First-principles data

We ran ωB97M-V//ωB97X-D3(BJ) on the gas-phase dissociation SFBr⁺ → SBr⁺ + F (remark: not checked against measurements) and found that its dissociation energy at 0 K is 3.40 eV.

When the band of the antisymmetric Si-N stretch of NH bonded to two Si (mixed with the bend of NH bonded to two Si; motion of the slab's own bonds; 9 modes per cell) on β-Si3N4(0001) with 6.0 F and 6.0 NH per nm² (1.5 nm² cell) is calculated with rev-vdW-DF2, the mean internuclear distance r of the bonds taking part in the stretch is 1.703 Å.

When adsorbed CH3 on amorphous SiO2 at an OH coverage of 4.1 groups per nm² (adsorbed as the whole molecule, 0.69 per square nanometre) is calculated with r²SCAN+rVV10 (remark: one small patch, and a learned potential made the glass; the surface is metastable, as it has a lower form), the surface distortion energy is 0.00 eV, the adsorbate strain energy (distortion/interaction analysis) is 0.00 eV, the interaction energy of adsorbate and substrate frozen in their adsorbed geometries is -0.13 eV, the dispersion component of the adsorption energy from the nonlocal correlation functional is -0.09 eV, the ΔE_ZPE on adsorption is 0.02 eV and the highest-frequency harmonic mode of the adsorbate is 3292 cm⁻¹.

When Cl on O's site in amorphous In2O3 (charge +1, as a chloride ion, with Cl bonded to In at 2.52 Å, In at 2.73 Å, In at 2.95 Å) is calculated with DFT-r2SCAN (remark: a learned potential made the glass), the highest harmonic wavenumber of the defect with the host atoms frozen is 269 cm⁻¹ and the Bader charge q_Bader of that Cl is -0.68 e.

We ran LAK on r²SCAN geometries on an O atom (bonded to 4 Zn; 3.18 Å from the defect) at an O vacancy (charge 0; the missing O was bonded to 1 Ga and 2 Zn; nearest metals Ga at 1.6 Å, Zn at 1.7 Å, Zn at 2.4 Å, Zn at 2.8 Å and Zn at 2.8 Å) in amorphous gallium zinc oxide with an atomic Ga:Zn ratio of 1:5 (remark: such values missed their lab check; a learned potential made the glass) and found that its ¹⁷O quadrupole coupling constant (C_Q) is 1.36 MHz.

We ran r²SCAN-D4//PBE0-D3(BJ) on the gas-phase reaction RuCp(allyl)(CO) + NH3 → RuCp(NH2)(CO) + propene (remark: not checked against measurements; the saddle lies below the separated products; the barrier from the reactants' complex may be much higher) and found that its ΔH^‡ at 298 K for one step, referenced to isolated reactants is 76.3 kJ mol⁻¹.

We ran r²SCAN ΔSCF on HSE06 geometries on a Ga atom (bonded to 3 O at 1.85 to 1.98 Å and 1 Zn at 2.48 Å; 5.2 Å from the defect's centre; 1.1 Å into the amorphous In3GaZn2O8 from the interface) at an O vacancy with added H (charge +1; 0.4 Å into the amorphous HfO2 from the interface) in a stack of bilayer of a-HfO2 on top of a-In3GaZn2O8 (remark: atoms' shifts narrowly missed their lab check; one small model of the interface; atoms move off their sites; the passivant doesn't stay bonded at the defect) and found that its ΔE_B(Ga 2p) referenced to the average line position inside the a-In3GaZn2O8 layer without the defect is -0.14 eV.

When a C atom (bonded to 3 H and O) of intact adsorbed SiMe3(OMe) on Ir(111), with a quarter layer of O in fcc hollows (2×2) (coverage 0.98 per nm²) is calculated with r²SCAN+rVV10 (remark: a bond of the surface opens), the distance from C to its nearest bonded H neighbour is 1.09 Å, the distance from C to its farthest bonded H neighbor is 1.10 Å, the bonded C–O distance is 1.43 Å and the height along the surface normal, measured from the adsorbate-free slab's topmost heavy atom is 1.7 Å.